Calculated properties

[SOGGA] As4O2SeS3 (No. 8) (remark: doubtful): hole mass (harmonic mean over directions) = 0.984 m_e